## Mg5Se2Te3 (space group C2/m), (100) surface, 13.7 Å film
GGA-PBEsol results
remark: doubtful: it includes the strain energy of another functional's geometry
specific surface energy: 0.5 J/m2

## MgZn5O6 (space group P-4m2)
HSE06@PBE results
calculated band gap Eg: 2.9 eV

## MgGeO₃ (space group C2/m, No. 12), neutral missing O atom (VO) (next to 3 Ge and 1 Mg), 30-atom cell, chemical potentials of the pure elements
MACE-MPA-0 (machine-learned potential) results
formation energy E_f: 4.3 eV

## GeCSi₄ (space group C222₁, No. 20)
PET-OMAD-S (machine-learned potential) results
compression modulus: 111 GPa

## Sn₃Ge₂Pb (space group Imm2, No. 44), (0 1 0) slab, 20.1 Å thick film
GGA-PBEsol results
mean distance to the closest neighbouring atom: 2.706 Å
height difference between the highest and lowest nuclei in the film: 18.80 Å
minimum nearest-neighbour distance: 2.654 Å

## AlNbO₄ (space group P2₁, No. 4), (1 0 0) slab, 4.9 Å thick film
HSE results
conduction band minimum below the vacuum level: 4.2 eV

## HfTiO₄ (space group Pmc2₁, No. 26), (1 1 0) slab, 10.7 Å thick film
GGA-PBEsol results
valence band maximum below the vacuum level: 7.4 eV

## beta-Si₃N₄, (0001) slab, 7.2 Å thick film
LDA results
conduction band minimum below the vacuum level: 4.1 eV
experimental value: Si3N4 (amorphous): electron affinity 2 eV

## Ir₃Rh (space group I4/mmm, No. 139), (1 0 0) slab, 5.7 Å thick film
GGA-PBEsol results
mean distance to the closest neighbouring atom: 2.631 Å
height difference between the highest and lowest nuclei in the film: 3.701 Å
minimum nearest-neighbour distance: 2.616 Å

## KTaO3 (space group Pm-3m), neutral K vacancy, 35-atom cell, from the pure elements
BLYP results
remark: doubtful: it includes the strain energy of another functional's geometry
formation energy E_f: 3.8 eV

## MgPbO₂ (space group P4mm, No. 99)
rev-vdW-DF2 results
average electron effective mass: 0.58 mₑ

## MgCu2-type ZrV₂, neutral vanadium antisite on the Zr site, V-rich environment, 24 atoms per supercell
LDA results
remark: doubtful: it includes the strain energy of another functional's geometry
formation energy E_f: 1.1 eV